Computed values

crystal & space group & functional & result \\
\hline
NaClO$_2$·3H$_2$O & P$\bar{1}$ & r2SCAN+rVV10 & electron density of states mass 4.2 m_e; effective density of conduction states at 300 K 2.2e+20 per cm³; distance to the next conduction band 0.10 eV; hole mass 7.8 m_e; hole density of states mass 7.8 m_e; effective density of valence states at 300 K 5.4e+20 per cm³ \\
BaAcPuO$_6$ & P$\bar{3}$1c & r2SCAN & electron density of states mass 9.0 m_e; effective density of conduction states at 300 K 6.8e+20 per cm³; distance to the next conduction band of its spin 0.00 eV; distance to the conduction bottom of the other spin 0.15 eV; hole mass 3.0 m_e; hole density of states mass 4.6 m_e \\